Simulation summary

We ran B3LYP-D4/C-PCM on the first transition state in the aqueous cleavage of the Si-O bond of Si(CH3)2(OH)-OSi(OH)3 (a cluster model of a low-k organosilicate) by H2PO4⁻ (3 further explicit waters, etchant at 1 mol/L, associative path; at this point: Si-O forms and H transfer) and found that its Si–O distance to the leaving group is 1.729 Å, its absolute value of the imaginary frequency is 226 1/cm, its silicon–oxygen separation along the forming bond is 2.115 Å and its bond angle between the attacking and departing groups is 171 °.
When K incorporated on the Al sublattice in gallium aluminum phosphide (GaAl3P4) [P-43m] (an ordered alloy) is calculated with DD-RSH-CAM, the (+1/0) CTL above the VBM is 0.61 eV, the (+1/0) CTL below the CBM is 1.85 eV, the (0/-1) CTL above the VBM is 1.18 eV, the (0/-1) CTL below the CBM is 1.29 eV, the (-1/-2) CTL above the VBM is 1.59 eV and the (-1/-2) CTL below the CBM is 0.87 eV.
When interstitial O near the Si(001)/Si2N2O interface (0.6 Å into the Si from interface 2, bonded to 2 Si at charge 0, bonded to 2 Si at charge -2) is calculated with HISS (remark: one site in one model; its rebonding leaves an atom further out short of a bond; the defect moves or rebonds away from this site; the same calculation in HSE06 missed its lab check), the defect effective U parameter centered on charge state -1 is -4.62 eV.
When the acidic hydrolysis of Si(OH)3-OH at the Si-O bond by H3O⁺ in aqueous solution (2 further explicit waters, etchant at 1 mol/L, associative path) is calculated with ωB97M-V/C-PCM//B3LYP-D4 (remark: this method missed its lab check; probably too high, as the hydronium must stay beside the bond), the Gibbs energy of activation at 25 °C taken as the largest increase from the reactants or any preceding minimum is 53.8 kJ/mol and the lg(k/s⁻¹) per bond from Eyring theory at 25 °C and c(etchant) = 1 mol/L is 3.4.
When a Zn atom (with a share of the trapped electrons; neighbours O at 1.97, 2.04 and 2.13 Å; nearest metal In at 2.57 Å; 2.4 Å from the defect) at interstitial H (charge -1; as a hydroxyl; nearest metals Zn at 2.4 Å, Zn at 2.4 Å, Zn at 2.4 Å, Ga at 2.6 Å and In at 2.7 Å) in amorphous mixed oxide of indium, gallium and zinc in the atomic proportions 1:3:2 is calculated with HSE06 on r2SCAN geometries (remark: such values missed their lab check; a learned potential made the glass; metals trap two of the electrons, and in HSE06 such forms are almost never as stable as charge +1; includes a lasting rearrangement of the glass), the ⁶⁷Zn NQCC (C_Q) is 16.4 MHz and the quadrupole asymmetry parameter η is 0.89.
We ran PBEsol ΔSCF on r2SCAN+rVV10 geometries on an O atom (bonded to H and O; donating an H bond to O) of intact adsorbed H2O2 on pristine monoclinic ZrO2(-111) (coverage 0.75 per nm²) (remark: not checked against measurements; at best metastable, as a reacted form is lower; less sure, as electrons probably drifted into a level that the hole pulls down) and found that its O 1s XPS chemical shift vs. O bonded to both H and O in the free H2O2 molecule is -2.87 eV.
We ran r2SCAN on vacancy-assisted Cd migration in intermetallic OsAl [Pm-3m] (on Os's site, paired with a vacancy of Os) (remark: this method missed its lab check; an upper bound) and found that its activation energy of diffusion at a fixed vacancy concentration is 2.79 eV.
We ran r2SCAN+rVV10 on SiH2I2 adsorbed on bare GaAs(110) (coverage 0.74 per nm², reacted: split into SiH2I (on As) and I (on Ga), 1 I-Si bond opened) (remark: this method missed its lab check; other products may be lower) and found that its energy of reactive adsorption from the gas phase, negative for exothermic adsorption is -1.70 eV.
We ran HSE06 on an N dangling bond (backed by three Ga) with added F near the interface of Si3N4 on the polar faces of GaN (1.1 Å into the GaN from interface 2, the N face, (000-1), of GaN against Si3N4) (remark: one site in one model; a lower structure may be missing; the passivant doesn't stay bonded at the defect; the defect moves or rebonds away from this site; its depth differs with its charge; this method missed its lab check) and found that its (-1/-2) charge transition level above the VBM of GaN is 1.71 eV.
When a vacancy–F defect pair (V_Ge–F_i) in Ge (at the measured lattice, charge 0, spin 1/2, about Cs symmetry, nucleus: Ge with 4 Ge at 2.45 Å, 4.0 Å from the atom with the most spin) is calculated with PBEsol on HSE06 geometries (remark: sensitive to the k-mesh), the site spin magnetisation (Voronoi-cell integration) is 0.042 electrons.
We ran B3LYP-D4/C-PCM on the second transition state in the aqueous cleavage of the Si-O bond of Si(OSiH3)(CH3)2-OSiH3 (a cluster model of a low-k organosilicate) by H2PO4⁻ (3 further explicit waters, etchant at 1 mol/L, associative path; at this point: Si-O breaks and H transfer) and found that its Si–O distance to the leaving group is 2.064 Å and its absolute value of the imaginary frequency is 115 1/cm.
We ran HSE06 + one-dimensional multiphonon theory on an Y–H defect pair (Y_Zr–H_i) in hafnium zirconium oxide (HfZrO4) [Pc] (net spin 0 μB at charge 0 and 1 μB at charge -1) (remark: one charge is never the lowest (negative U); from an extrapolated curve; such values missed their lab check badly, and real capture can be far faster) and found that its electron capture cross section by direct multiphonon emission at 300 K for the defect in charge state 0 is 1.2e-16 cm², its electron capture cross section by direct multiphonon emission at 150 K for the defect in charge state 0 is 1.7e-17 cm², its electron capture cross section by direct multiphonon emission at 450 K for the defect in charge state 0 is 3.7e-16 cm², its Cn (300 K, direct multiphonon capture, defect charge q = 0 before capture) is 1e-09 cm³/s and its Eσ for electron capture near 300 K, initial charge state q = 0 is 0.08 eV.
We ran HSE06 on r2SCAN geometries on the 18 In atoms in amorphous mixed oxide of indium, gallium and zinc in the atomic proportions 1:1:2 (defect-free, quenched sample 8) (remark: such values missed their lab check, which had only other elements; a learned potential made the glass) and found that its mean abs(C_Q) of In-115 over all sites is 217 MHz, its mean absolute ¹¹⁵In quadrupolar coupling constant C_Q over the 8 sites coordinated by 5 O atoms is 225 MHz and its mean absolute ¹¹⁵In quadrupolar coupling constant C_Q over the 8 sites coordinated by 6 O atoms is 181 MHz.
When Ga on Ti's site in rutile TiO2 [P42/mnm] (net spin 1 μB at charge 0 and 0 μB at charge -1) is calculated with HISS (remark: depends on the cell's size; the host itself traps this carrier about as well; this method missed its lab check), the (0/-1) CTL above the VBM is 0.85 eV and the (0/-1) CTL below the CBM is 3.30 eV.
When the aqueous oxidation of the Si-H bond of SiF3-H by H2O2 with F⁻ (3 further explicit waters, etchant at 1 mol/L, its parts already together, multistep oxidation) is calculated with LC-ωPBE-D3(BJ)/SMD//B3LYP-D4 (remark: this method missed its lab check), the ΔG‡(TS4) vs. separated reactants, Si-F forms, H transfer, 25 °C is 20.4 kJ/mol, the Gibbs free energy of the fourth intermediate (adduct) relative to the separated reactants at 25 °C is 13.2 kJ/mol, the Gibbs energy of the fifth transition state relative to the separated reactants (H-O forms, Si-H breaks and O-O breaks, 25 °C) is 59.1 kJ/mol and the Gibbs free energy change from the separated reactants to the product complex at 25 °C is -483.4 kJ/mol.
When ZrI4* + AlH2* → AlH2I* + ZrI3* on the Al-terminated (110) surface of D0₂₃ ZrAl3 is calculated with harmonic transition-state theory on RPBE//rev-vdW-DF2, the log10 k_fwd (s⁻¹ per site, unit coverages) at 200 °C is 2.4, the log10 k_fwd (s⁻¹ per site, unit coverages) at 300 °C is 4.2, the log10 k_fwd (s⁻¹ per site, unit coverages) at 400 °C is 5.5 and the log10 of the backward rate constant in site⁻¹ s⁻¹ at 300 °C and unit coverages is 2.6.